DFT results

Crystal; Space group; Functional; Debye temperature derived from elastic moduli [K]
Sr4CaO5; I4/m, #87; DFT (PBEsol); 467.9
Ba4PI5; C2/m, #12; DFT (PBEsol); 117.1
Zn7Ga3; P-1, #2; r2SCAN meta-GGA; 215.2
ZrFeP; Pnma; r2SCAN meta-GGA; 586.0